DFT results

Within LAK on r²SCAN geometries, an In atom (bonded to 5 O; 3.89 Å from the defect) at interstitial H (charge -1; as a hydroxyl; nearest metals Ga at 2.4 Å, Zn at 2.6 Å, In at 2.8 Å, Ga at 3.1 Å and Zn at 3.3 Å) in InGaZnO₄ with an amorphous structure (remark: such values missed their lab check, which had only other elements; a learned potential made the glass; metals trap two of the electrons, and in HSE06 such forms are almost never as stable as charge +1; includes a lasting rearrangement of the glass) is found to have a ¹¹⁵In quadrupolar coupling constant C_Q of -216 MHz.